formula; symmetry; case; theory; remark; result
rhombohedral MgSc2Se; #166; -; vdW-DF2; doubtful: it includes the strain energy of another functional's geometry; enthalpy of formation -0.7 eV per atom
tetragonal YPd3Au4; #139; -; r2SCAN; -; density of states within about 0.2 eV of the Fermi energy 0.485 states/eV per atom
hexagonal Zr6FeAl2; #189; neutral Al-site vacancy, 27-atom simulation cell; MS-B86bl; -; density of states within about 0.4 eV of the Fermi energy 1.121 states/eV per atom
Au4Ag3In2; C2/m; (100) surface, 8.8 Å film; TM; doubtful; density of states within about 0.2 eV of the Fermi energy 0.312 states/eV per atom
SnZnGe2O6; C2/c; (010) surface, 10.2 Å film; rev-vdW-DF2; -; E_vac − E_VBM 6.4 eV
monoclinic Fe5CoGe6; #10; neutral Fe-site vacancy (site 2 of 4), 24-atom supercell, elemental reference states; r2SCAN; doubtful: the cell may not be fully relaxed; formation energy E_f 0.2 eV
trigonal RhCu2; #164; (0001)-oriented surface, 12.5 Å thick film; HSE06; doubtful; work function φ 4.8 eV
monoclinic Sr4SiGeO8; #7; -; AM05; doubtful: it includes the strain energy of another functional's geometry; E_mix (ref. Sr2SiO4 and Sr2GeO4, both P21/c) 5.441 meV/atom
hexagonal Ti7Nb3Ga3Sb3; #189; neutral Sb-site vacancy, 32-atom supercell, elemental reference states; HSE06; doubtful: it includes the strain energy of another functional's geometry; formation energy E_f 3.9 eV
tetragonal Y5NiAu4; #123; (101)-oriented surface, 13.8 Å thick film; HSE06; -; calculated band gap 0.0 eV
orthorhombic ZrSi3O8; #65; neutral Si-site vacancy (site 2 of 2), 24-atom simulation cell; r2SCAN; -; "average outward relaxation of the first-neighbor shell around the defect 0.157 Å; maximum change in position of a host atom 0.252 Å"
ScPtGe; Pnma; neutral Pt-on-Ge antisite, 24-atom cell; r2SCAN; -; density of states within about 0.4 eV of the Fermi energy 0.448 states/eV per atom
orthorhombic Y2PdAuAl4; #38; -; HSE06; doubtful: it includes the strain energy of another functional's geometry; enthalpy of formation -0.9 eV per atom
orthorhombic germanium disulfide; #43; Si at the Ge position (site 1 of 2), 1 out of 12; r2SCAN; -; "lattice parameter a 11.12 Å; b-axis lattice constant 22.59 Å; lattice constant c 8.002 Å; doped-site bond distance d_avg, averaged over the 4 nearest neighbours 2.141 Å; lattice volume change on a per-atom basis -0.175 %"
WRh3Al2; P4/mmm; -; HSE12s; -; cell volume per atom 13 Å³/atom
rhombohedral Al6Ge5; #167; Ru at the Al position, 1 out of 24; SOGGA11; -; calculated occupied-unoccupied gap 0.000 eV